Simulation summary

Task: estimate the PBE0-D3(BJ)/SMD//B3LYP-D4 result for aqueous Si–N hydrolysis of the SiF₃-N(SiH₃)₂ cluster model of SiN_x with water as the attacking species (model with 3 extra explicit waters, reacting associatively in pure water) (remark: this method missed its lab check; the change with temperature is unreliable; ωB97M-V's Si-N barriers are far below those from measured etch rates).
Answer: log₁₀(k_TST/s⁻¹) per bond (pure H₂O, 80 °C) 6.5 and log₁₀(k_TST/s⁻¹) per bond (pure H₂O, 160 °C) 6.5